Calculated properties

Sr₃VPO₈ [R3m, rhombohedral] by LAK (remark: doubtful: it includes the strain energy of another functional's geometry) => mixing enthalpy with respect to R3̄m Sr₃V₂O₈ and R3̄m Sr₃P₂O₈ 11.84 meV atom⁻¹
Si₂GeO₆ [C2, monoclinic] by r2SCAN meta-GGA => average bond length from Si to its 4 closest atoms 1.619 Å
Cr₅NiS₈ [P1̄, triclinic] by vdW-DF-cx (remark: not the ground state) => magnetic moment 0.82 μB/atom
V10Co [C2/m] by SevenNet-l3i5 (machine-learned potential) => atomic volume 13.2 Å³ per atom